At the r²SCAN level, orthorhombic intermetallic Hf2VFeAl2 in Amm2 shows a mean Bader charge (Hf) of 1.07 e, a mean Bader charge (V) of -0.11 e, a mean Bader charge (Fe) of -1.59 e and a mean Bader charge (Al) of -0.21 e.
According to r²SCAN, cubic aluminum tantalum sulfide AlTa4S8 in F-43m has a formation energy of -1.22 eV per atom.
At the r2SCAN+rVV10 level, monoclinic barium gallium selenide Ba3Ga2Se6 in C2/c shows an elastic constant (C46) of -1.6 GPa.
According to r²SCAN, monoclinic potassium thallium plutonium oxide K2Tl3PuO6 in C2/m has a nearest neighbours (Pu–O) of 1.95 Å, a nearest neighbours (Tl–O) of 2.50 Å and a nearest neighbours (K–O) of 2.66 Å.
According to r2SCAN+rVV10, TlLaGeS4 in P21/m has a field gradient Vzz (Tl) of 5.70 ×10²¹ V/m², a field gradient's asymmetry (Tl) of 0.18, a field gradient Vzz (La) of 8.85 ×10²¹ V/m², a field gradient's asymmetry (La) of 0.95, a quadrupole coupling size (La) of 44.1 MHz and a highest NQR line (La) of 8.52 MHz.
According to r²SCAN, the 151Eu Mössbauer spectrum of orthorhombic europium ruthenium boride EuRuB4 in Pbam has an isomer shift against EuF3 (Eu) of -3.2 mm/s.
According to r2SCAN shifted to the HSE06 gap, tetragonal strontium silver indium fluoride SrAgInF6 in P42nm has a refractive index at 589 nm (across c) of 1.48 and a refractive index at 589 nm (along c) of 1.50.
According to r2SCAN+rVV10, α-TcCl3 has a bulk over shear modulus of 1.88, a longitudinal sound speed of 2.79 km/s, a transverse sound speed of 1.56 km/s, a mean sound speed of 1.73 km/s, a Debye temperature of 177 K and a minimum lattice thermal conductivity of 0.38 W/(m K).
According to r2SCAN+rVV10, monoclinic Na2I3Br6 in C2/c has a mean Bader basin volume (Na) of 9.5 Å³, a mean Bader basin volume (I) of 41.6 Å³ and a mean Bader basin volume (Br) of 38.9 Å³.
According to r²SCAN, tetragonal intermetallic Ti4MoFe3 in P4/mmm has a states at the Fermi level of 0.50 per eV per atom.
According to r2SCAN+U, tetragonal francium potassium nickel fluoride Fr2KNiF6 in I4/mmm has an energy above hull of 0.0 meV/atom, a density of 5.92 g/cm³ and a formation energy with spin-orbit coupling of -2.628 eV/atom.
According to r²SCAN, orthorhombic cesium zinc ruthenium fluoride CsZnRuF6 in Imma has an electron density of states mass of 28 m_e, an effective density of conduction states at 300 K of 3.7e+21 per cm³, a distance to the next conduction band of its spin of 1.08 eV, a hole mass of 7.2 m_e, a hole density of states mass of 13 m_e and an effective density of valence states at 300 K of 1.2e+21 per cm³.
At the r2SCAN shifted to the HSE06 gap + spin-orbit coupling level, Li2PbGeCl6 in R3 shows a refractive index at 589 nm (across c) of 2.04 and a refractive index at 589 nm (along c) of 2.02.
At the r2SCAN+rVV10 level, monoclinic sodium tantalum telluride NaTa2Te4 in C2/m shows a wavelength (dip in reflectance) of 720 nm and a reflectance (dip in reflectance) of 30 %.
According to r²SCAN, the 121Sb Mössbauer spectrum of Ba3YSb2O9 in P-3m1 has an isomer shift against InSb (Sb) of 2.87 mm/s, a quadrupole coupling (Sb) of 2.44 mm/s, a field gradient Vzz (Sb) of -5.56 ×10²¹ V/m² and a field gradient's asymmetry (Sb) of 0.00.
At the r2SCAN + spin-orbit coupling level, AlC3NS2Cl5 in P-1 shows a valence spin splitting of 0.00 meV, a valence spin splitting coefficient α of 0.00 eV Å, a conduction spin splitting of 0.00 meV and a conduction spin splitting coefficient α of 0.00 eV Å.
At the r2SCAN+rVV10 level, orthorhombic niobium platinum selenide NbPtSe5 in Cmcm shows a nearest neighbours (Pt–Se) of 2.49 Å and a nearest neighbours (Nb–Se) of 2.62 Å.
According to r²SCAN, Ni9AlSb2 in P4/mmm has an interband ε2 (0.5 eV) of 31, an interband ε2 (0.75 eV) of 56, an interband ε2 (1 eV) of 62, an interband ε2 (1.25 eV) of 54, an interband ε2 (1.5 eV) of 46 and an interband ε2 (2 eV) of 22.
According to r²SCAN, monoclinic zirconium titanium copper nitride Zr2Ti4Cu3N3 in C2/c has a field gradient Vzz (Zr) of 4.70 ×10²¹ V/m², a field gradient's asymmetry (Zr) of 0.31, a quadrupole coupling size (Zr) of 20.0 MHz and a highest NQR line (Zr) of 5.88 MHz.
At the r²SCAN level, orthorhombic intermetallic MnPd3Pt in Cmcm shows a nearest neighbours (Mn–Pd) of 2.52 Å, a nearest neighbours (Mn–Pt) of 2.55 Å and a nearest neighbours (Pd–Pd) of 2.68 Å.
At the r²SCAN level, Zr4CoCu in P4/mcc shows a quadrupole coupling size (Co) of 25.5 MHz, a highest NQR line (Co) of 5.46 MHz, a field gradient Vzz (Cu) of 0.66 ×10²¹ V/m², a field gradient's asymmetry (Cu) of 0.00, a quadrupole coupling size (Cu) of 3.49 MHz and a highest NQR line (Cu) of 1.74 MHz.
At the r²SCAN level, V7Ga3 in C2/m (remark: metallic, and in good metals electrons carry most of the heat) shows a bulk over shear modulus of 1.91, a longitudinal sound speed of 5.97 km/s, a transverse sound speed of 3.32 km/s, a mean sound speed of 3.69 km/s, a Debye temperature of 456 K and a minimum lattice thermal conductivity of 1.2 W/(m K).
At the r²SCAN level, tetragonal intermetallic Cu9ZnAl2 in P4/mmm shows a mean Bader charge (Cu) of -0.38 e, a mean Bader charge (Zn) of 0.22 e and a mean Bader charge (Al) of 1.62 e.
According to HSE06, Tl3U2VS6 in C2/m has a calculated band gap of 0.47 eV.
At the r²SCAN level, SrGa2Ge2 in Pnma shows a field gradient Vzz (Sr) of -1.59 ×10²¹ V/m², a field gradient's asymmetry (Sr) of 0.85, a quadrupole coupling size (Sr) of 11.7 MHz and a highest NQR line (Sr) of 1.84 MHz.
According to r2SCAN+rVV10, NiIn2SnTe in P4/mmm (remark: metallic, and in good metals electrons carry most of the heat) has a bulk over shear modulus of 2.14, a longitudinal sound speed of 3.86 km/s, a transverse sound speed of 2.07 km/s, a mean sound speed of 2.31 km/s, a Debye temperature of 237 K and a minimum lattice thermal conductivity of 0.53 W/(m K).
According to r²SCAN, cubic zirconium nitride Zr4N in Pm-3m has a permittivity at 633 nm (ε1) of -0.70 and a permittivity at 633 nm (ε2) of 21.
According to r²SCAN, double perovskite Ba2TmRuO6 has an electrons per atom (filled shells, Ba 5p) of 5.9, a band centre from the valence band top (filled shells, Ba 5p) of -11.25 eV, an electrons per atom (filled shells, Tm 5d) of 1.4, a band centre from the valence band top (filled shells, Tm 5d) of -3.28 eV, an electrons per atom (filled shells, Ru 4d) of 5.5 and a band centre from the valence band top (filled shells, Ru 4d) of -4.22 eV.
At the r2SCAN+rVV10 level, monoclinic rubidium cerium actinium selenide Rb3CeAc2Se6 in C2/m shows an electron density of states mass of 15 m_e, an effective density of conduction states at 300 K of 1.4e+21 per cm³, a distance to the next conduction band of its spin of 0.00 eV, a distance to the conduction bottom of the other spin of 0.17 eV, a hole density of states mass of 19 m_e and an effective density of valence states at 300 K of 2.1e+21 per cm³.
According to r²SCAN, orthorhombic ordered KNa0.5Li0.5O in Ibam has a field gradient Vzz (O) of 1.18 ×10²¹ V/m², a field gradient's asymmetry (O) of 0.50, a quadrupole coupling size (O) of 0.729 MHz and a highest NQR line (O) of 0.209 MHz.
According to r²SCAN, tetragonal intermetallic BaScZn2 in P4/mmm has a field gradient Vzz (Ba) of -17.4 ×10²¹ V/m², a field gradient's asymmetry (Ba) of 0.00, a quadrupole coupling size (Ba) of 99.3 MHz, a highest NQR line (Ba) of 49.7 MHz, a field gradient Vzz (Sc) of 3.56 ×10²¹ V/m² and a field gradient's asymmetry (Sc) of 0.00.
At the r2SCAN+rVV10 level, monoclinic sodium cerium protactinium telluride Na3CePa2Te6 in C2/m shows a nearest neighbours (Pa–Te) of 3.14 Å, a nearest neighbours (Na–Te) of 3.17 Å and a nearest neighbours (Ce–Te) of 3.20 Å.